First-principles data

RbNb₂O₆ [Fd3̄m, cubic] by DFT (LDA) → volume per atom 15.6 Å³ per atom
ordered Hf₀.₂₅Zr₀.₂₅Ti₀.₅O₂ [C222, orthorhombic], -1.6% axial strain in the [001] direction by MACE-MPA-0 (machine-learned potential) → volume per atom 13.2 Å³ per atom